DFT results

Q: What does r2SCAN+rVV10 give for ReRbN3Cl5 in No. 71?
A: The density is 3.13 g/cm³, the energy above competing phases is 32 meV/atom and the cohesive energy is 3.94 eV/atom.